First-principles data

* amorphous Si3N4 with 4.3 NH2 and 4.3 NH per nm², reaction C2H5S2* + H* → ethanedithiol at a full inhibitor layer of 1,2-ethanedithiol (bound by ethanedithiol + NH2* → C2H5S2* + NH3; 3.4 per nm²), 1.16 nm² cell: r²SCAN+rVV10 (remark: one patch of a glass that a learned potential made; the reference surface relaxed to a lower form; the slab has a lower form) H-S distance at the transition state (a bond that the reaction forms) 1.45 Å, N-H distance at the transition state (a bond that the reaction breaks) 1.69 Å, S-Si distance at the transition state (a bond that the reaction breaks) 2.34 Å, lower bound on the transition state's imaginary frequency 659 cm-1
* a-HfO$_2$ with a surface OH coverage of 6.7 per nm², reaction C6H5S* + H* → PhSH at a full inhibitor layer of benzenethiol (bound by PhSH + OH* → C6H5S* + H2O; 4.2 per nm²), 1.19 nm² cell: r²SCAN+rVV10 (remark: one patch of a glass that a learned potential made) H-S distance at the transition state (a bond that the reaction forms) 1.55 Å, O-H distance at the transition state (a bond that the reaction breaks) 1.36 Å, S-Hf distance at the transition state (a bond that the reaction breaks) 2.72 Å, lower bound on the transition state's imaginary frequency 835 cm-1, zero-point correction to the activation barrier -0.15 eV